Simulation summary

We ran DFT-HSE06 on monoclinic ordered Sc3Hf0.5Zr0.5O [Cm, monoclinic] and found that its formation energy is -1.21 eV per atom. When a neutral copper-on-iron antisite in cubic copper manganese iron oxide CuMnFe4O8 [F-43m, cubic] (28-atom cell, from the pure elements) is calculated with DFT-r2SCAN (remark: doubtful), the formation energy is 2.02 eV. We ran DFT (LDA) on trigonal Zn6S5Se(10-10) [P31m, trigonal] (5.7 Å film) and found that its ionization potential is 6.20 eV. When a neutral vacancy on the arsenic sublattice in monoclinic GaAl2P2As [Cm, monoclinic] (36-atom cell) is calculated with DFT-r2SCAN, the mean outward shift of the defect site's first shell of neighbours is -0.188 Å and the largest shift of a host atom is 0.371 Å. We ran rev-vdW-DF2 on trigonal titanium platinum selenide Ti2PtSe6 [P-31m, trigonal] and found that its formation energy is -0.84 eV per atom. We ran r²SCAN+rVV10 on perovskite CaPbO3 and found that its formation energy is -2.01 eV per atom. We ran DFT-r2SCAN on AgRh3Pt5 [Fmm2] and found that its density is 17.18 g/cm³, its mean distance to the nearest neighbour is 2.724 Å, its lattice constant a is 3.921 Å, its lattice constant b is 11.75 Å, its lattice constant c is 11.68 Å and its mean distance from Rh to its 12 nearest neighbours is 2.755 Å. We ran DFT-PBEsol on cubic Mn2FeGa(110) (8.0 Å film) (remark: doubtful: the cells may be in different spin or electronic states, so their differences needn't come from the stated change) and found that its surface energy is 2.35 J/m². We ran PET-MAD-S 1.6 (machine-learned potential) on tetragonal Ag2SnFCl5 [I4mm, tetragonal] and found that its highest zone-centre vibration of the computed cell is 579.1 cm⁻¹. We ran r²SCAN+SOC on C substituting for P in Zr4CuP [P4/mcc] (1 in 4) and found that its density of states within about 0.4 eV of the Fermi level is 0.879 states/eV per atom. We ran GW (G₀W₀@r²SCAN) on a neutral vacancy on the oxygen sublattice (4-fold site) in monoclinic strontium gold oxide SrAuO2 [C2/m, monoclinic] (24-atom cell) and found that its calculated widest gap near the Fermi level is 2.446 eV and its calculated gap between filled and empty levels is 2.446 eV. We ran MACE-MPA-0 (machine-learned potential) on a neutral platinum-on-palladium antisite in tetragonal Sc-Pt-Pd compound ScPt5Pd2 [I4/mmm, tetragonal] (32-atom cell, from the pure elements) and found that its formation energy is 0.02 eV. When hexagonal hafnium selenide Hf2Se(0001) [P63/mmc, hexagonal] (12.2 Å film) is calculated with r²SCAN+SOC, the work function is 4.17 eV. We ran r²SCAN+rVV10 on Ni2TeSe3 [R-3m] and found that its volume is 20.3 Å³ per atom. We ran r²SCAN+SOC on indium-site lead (6-fold site) in trigonal Pd-In compound Pd2In3 [P-3m1, trigonal] (11.1% Pb) and found that its density of states within about 0.4 eV of the Fermi level is 0.282 states/eV per atom. We ran DFT-HSE06 on tetragonal Mg-Ag-Bi compound MgAgBi(001) [P4/nmm, tetragonal] (20.6 Å film) and found that its density of states within about 0.2 eV of the Fermi level is 0.137 states/eV per atom.